Simulation summary

Q: What does r²SCAN with HSE06's shift give for a-Ge$_{37}$Se$_{21}$Sn$_{13}$Te$_{29}$ (remark: a learned potential made the glass; this method failed a lab check: Tauc gap, between like materials)?
A: The calculated Tauc gap is 0.511 eV.

Task: estimate the r²SCAN with HSE06's shift result for a-Si$_{0.91}$P$_{0.09}$O$_{2.045}$ (remark: a learned potential made the glass).
Answer: calculated Tauc gap 7.76 eV and index of refraction at 633 nm 1.476

Q: What does r²SCAN with HSE06's shift give for a-Hf$_{0.78}$Al$_{0.17}$Sr$_{0.05}$O$_x$N$_y$ (N/(N+O) = 0.29) (remark: a learned potential made the glass)?
A: The calculated Tauc gap is 3.87 eV and the index of refraction at 633 nm is 2.232.

Task: estimate the r²SCAN with HSE06's shift result for a-Hf$_{0.66}$Zr$_{0.2}$Lu$_{0.14}$O$_{1.93}$ (remark: a learned potential made the glass).
Answer: calculated Tauc gap 5.31 eV and index of refraction at 633 nm 2.102

Q: What does r²SCAN with HSE06's shift give for a-Y$_{0.5}$Nb$_{0.22}$La$_{0.16}$Al$_{0.12}$O$_{1.72}$ (remark: a learned potential made the glass)?
A: The calculated Tauc gap is 4.73 eV and the index of refraction at 633 nm is 2.028.

Q: What does r²SCAN with HSE06's shift give for a-As$_{10}$Ge$_{24}$Se$_8$Te$_{58}$ (remark: a learned potential made the glass; this method failed a lab check: Tauc gap, between like materials)?
A: The calculated Tauc gap is 0.584 eV.

Task: estimate the r²SCAN with HSE06's shift result for a-Al$_{0.47}$Ca$_{0.36}$Si$_{0.17}$O$_{1.405}$ (remark: a learned potential made the glass).
Answer: calculated Tauc gap 5.76 eV and index of refraction at 633 nm 1.669

Task: estimate the r²SCAN with HSE06's shift result for melt-quenched amorphous 52.9SiO2·25.7B2O3·21.3Al2O3 (remark: a learned potential made the glass).
Answer: calculated Tauc gap 7.01 eV and index of refraction at 633 nm 1.517